According to LAK on r2SCAN geometries, a Zn atom (bonded to 5 O; 3.49 Å from the defect) at an O vacancy (charge 0; the missing O was bonded to 3 In and 1 Zn; nearest metals In at 1.9 Å, Zn at 1.9 Å, In at 2.1 Å, In at 3.2 Å and Zn at 3.5 Å) in amorphous In-Ga-Zn oxide (In:Ga:Zn = 3:2:1) (remark: such values missed their lab check; a learned potential made the glass; it may ionize in a larger cell) has a QCC C_Q for Zn-67 of 15.5 MHz.
At the HSE06 ΔSCF on r2SCAN+rVV10 geometries level, a Cl atom (bonded to Mo; Cl-Mo 2.28 Å) of intact adsorbed MoOCl4 on clean (-111)-oriented monoclinic ZrO2 surface (coverage 0.75 × 10¹⁴ cm⁻²) (remark: not checked against measurements; partly dissociated, with a bond stretched by over 18%) shows a Cl 2p3/2 core-electron binding energy shift (ΔCEBE) relative to Cl bound to Mo in an isolated MoOCl4 molecule of -1.67 eV.